Computed values

| formula | symmetry | system | theory | remark | result |
|---|---|---|---|---|---|
| monoclinic hafnia | P21/c | Mg substitutional on Hf (Mg_Hf), charge -1, spin 1/2, about C1 symmetry, nucleus: O with 3 Hf at 2.03 to 2.16 Å, 2.82 Å from the atom with the most spin | HSE06 hybrid DFT | this charge is never the stable one | isotropic ¹⁷O hyperfine coupling a -6.41 MHz; axial ¹⁷O hyperfine coupling b (A∥ = a + 2b) -6.51 MHz; quadrupole coupling eQVzz/h of ¹⁷O -1.04 MHz; field-gradient asymmetry η 0.57; net spin on the atom (in its Voronoi cell) 0.036 electrons; net s spin on the atom (in its PAW sphere) 0.001 electrons |
| α-quartz silicon dioxide | - | Re substitutional on Si (Re_Si), charge -1, spin 2, about C2 symmetry, nucleus: O with 2 Si at 1.59 to 1.62 Å, 3.55 Å from the atom with the most spin, mean of 2 alike | r2SCAN on HSE06 geometries | the ground state is unsure; in a test radical the isotropic part was over 25% off the all-electron value | isotropic ¹⁷O hyperfine coupling a -0.90 MHz; axial ¹⁷O hyperfine coupling b (A∥ = a + 2b) -0.23 MHz |